{"formula": "trigonal V2Fe", "sg": "P-3m1", "xc": "LDA", "calculated energy gap [eV]": 0.0}
{"formula": "cubic GeC2N4", "sg": "Pn-3m", "xc": "PET-MAD-S 1.6+D3(BJ) (machine-learned potential)", "remark": "without LO-TO splitting", "maximum zone-center phonon frequency (no LO-TO splitting) [cm-1]": 2423}
{"formula": "MgV2S4", "sg": "C2/m", "xc": "PBEsol", "remark": "without LO-TO splitting", "maximum zone-center phonon frequency (no LO-TO splitting) [cm-1]": 465}
{"formula": "tetragonal ordered Mg0.5Cd0.25Zn0.25O", "sg": "P-4m2", "case": "uniaxial strain ε = -1% along [001]", "xc": "SevenNet-0 (machine-learned potential)", "strain-induced change in total energy [meV/atom]": 0.191, "uniaxial normal stress (compression negative) [GPa]": -0.447}
{"formula": "monoclinic FrAgCu2Se2", "sg": "C2/m", "case": "biaxial ε_∥ = +2%, (010) plane", "xc": "r²SCAN", "length of lattice vector a [angstrom]": 10.13, "b [angstrom]": 5.271, "c [angstrom]": 7.429, "density [g/cm^3]": 5.158, "average nearest-neighbor distance [angstrom]": 2.567, "minimum distance from Se to its nearest neighbors [angstrom]": 2.279}
{"formula": "orthorhombic Sr2BiInS5", "sg": "Cmc21", "xc": "PBEsol", "static relative permittivity": 24}
{"formula": "orthorhombic ordered Mg0.2Cd0.4Zn0.4S", "sg": "Imm2", "case": "under biaxial strain of +1% in the (001) plane, other dimensions fixed", "xc": "mBJ", "calculated energy gap [eV]": 3.1}
{"formula": "tetragonal Y6Pd2LiZn3", "sg": "I4mm", "xc": "MACE-MPA-0 (machine-learned potential)", "bulk modulus B_0 [GPa]": 58}